Computed values

| Compound | Symmetry | System | Functional | Remark | Result |
|---|---|---|---|---|---|
| CuI | - | sheet, two layers, turned 180°, I over I | HSE03 | - | ionization potential 5.40 eV |
| Ta3Sn | Pm-3n | - | PW91 | doubtful | mean density of states in a window of roughly ±0.4 eV centred on EF 0.916 states/eV per atom |
| In6PNAs4 | No. 25 | superlattice period 1 + 1 | DFT-LDA | - | average volume per atom 24.3 A^3/atom |
| Ga2SbAs | No. 31 | superlattice period 4 + 4 | DFT (PBE) | - | density 5.190 g/cm3; mean nearest-neighbour (NN) spacing 2.558 Å; cell length a 4.242 Å; unit cell dimension b 17.01 Å; lattice parameter c 5.964 Å; mean Sb–neighbor distance (4 nearest neighbors) 2.658 Å |
| WTaSi2C4 | No. 82 | superlattice period 1 + 1 | DFT (PBEsol) | - | average volume per atom 11.8 A^3/atom |
| RuFeBi2O6 | No. 146 | superlattice period 1 + 1 | MACE-MPA-0 (machine-learned potential) | - | average volume per atom 13.0 A^3/atom |
| ZrSeTe | - | two-dimensional structure, bilayer, one layer rotated by 180°, Te directly above Zr | PBE+D3(BJ) | doubtful | CBM depth below vacuum 5.20 eV |
| YAgTe2 | No. 122 | - | PET-OMat-S (machine-learned potential) | - | ΔEf -0.77 eV atom⁻¹ |
| Ni7Sn2Si2 | P3m1 | 4 + 4 superlattice | MACE-MPA-0 (machine-learned potential) | - | average volume per atom 13.2 A^3/atom |
| Mo2W2NbTa | No. 39 | superlattice period 2 + 2 | DFT-LDA | - | density 14.54 g/cm3; mean nearest-neighbour (NN) spacing 2.700 Å; cell length a 6.328 Å; unit cell dimension b 4.492 Å; lattice parameter c 13.39 Å; mean Ta–neighbor distance (8 nearest neighbors) 2.757 Å |
| MAX-phase GaNb2C | - | - | DFT (PBE) | - | ΔEf -0.61 eV atom⁻¹ |
| InTe | - | two-dimensional structure, bilayer, parallel stacking, Te above a hollow site | r2SCAN+D3(BJ) | - | CBM depth below vacuum 3.86 eV |